DFT results

Formula, Symmetry, Functional, ΔE (vs. P3121 phase) [meV per atom]
Se, No. 148, r²SCAN+D3(BJ)+SOC, 25.08
rutile-type SiO₂, -, rigid-ion Morse (force field), 258.9